According to LAK on r2SCAN geometries, a Zn atom (bonded to 4 O; 3.44 Å from the defect) at an O vacancy (charge +2; the missing O was bonded to 2 Ga and 1 Zn; nearest metals Ga at 2.1 Å, Zn at 2.2 Å, Ga at 2.6 Å, Zn at 3.0 Å and In at 3.2 Å) in amorphous InGaZnO4 (remark: such values missed their lab check; a learned potential made the glass; the sign means little, as η is near 1) has a ⁶⁷Zn quadrupole coupling C_Q (eQV_zz/h) of 16.4 MHz.